Computed values

1. BiCr2TaO8 [Cmmm]: r²SCAN+U mean combined spin moment of each Cr atom and the polarization it induces 3 μ_B
2. Tl2PaNp2Se6 [C2/m]: r²SCAN+rVV10 shifted to the HSE06 gap long-wavelength index of refraction 2.58, electronic part of the relative permittivity (ε_el) 6.64, optical constant n at 589 nm 3.11, long-wavelength birefringence 0.252, Δn at 589 nm 0.788, direct absorption edge (α = 1 μm⁻¹) 2.07 eV
3. HfV2Ru5B2 [P4/mbm]: r²SCAN Hf 5d PDOS at E_F (states/eV/Hf atom) 0.096, V 3d PDOS at E_F (states/eV/V atom) 0.42, Ru 4d PDOS at E_F (states/eV/Ru atom) 0.24, B 2p PDOS at E_F (states/eV/B atom) 0.067
4. SrNiF4 [Cmc2_1]: r²SCAN+U c-axis hole effective mass 5.9 mₑ
5. Ca2LaRhPt2Pb3 [Amm2]: r²SCAN mean Bader atomic volume of calcium 13.7 Å3, mean Bader atomic volume of lanthanum 21.1 Å3, mean Bader atomic volume of rhodium 21.9 Å3, mean Bader atomic volume of platinum 29.9 Å3, mean Bader atomic volume of lead 27.2 Å3
6. SrCuCr2O8 [P-1]: r²SCAN formation energy -1.9 eV/atom
7. orthorhombic SiP2 [Pbam]: r²SCAN+rVV10 mean Bader atomic volume of silicon 9.0 Å3, mean Bader atomic volume of phosphorus 26.5 Å3
8. CdPuCl6 [C2/m]: r²SCAN+rVV10 shifted to the HSE06 gap long-wavelength index of refraction 1.90, electronic part of the relative permittivity (ε_el) 3.60, optical constant n at 589 nm 1.97, long-wavelength birefringence 0.108, Δn at 589 nm 0.157, direct absorption edge (α = 1 μm⁻¹) 2.63 eV